First-principles data

1. amorphous In-Ga-Zn oxide (In:Ga:Zn = 1:4:1), Ga atom (neighbours O at 1.85, 1.89 and 1.93 Å; H at 1.55 Å; nearest metal Zn at 3.10 Å; 1.55 Å from the defect) at an O vacancy holding two H (charge 0; as two H on metals; the missing O was bonded to 2 Ga and 1 Zn; nearest metals Ga at 1.8 Å, Ga at 2.4 Å, Zn at 2.6 Å, Ga at 3.0 Å and Ga at 3.6 Å): HSE06 on r2SCAN geometries (remark: such values missed their lab check; a learned potential made the glass; includes a lasting rearrangement of the glass) NQCC C_Q for Ga-71 -29.2 MHz, η (EFG) 0.45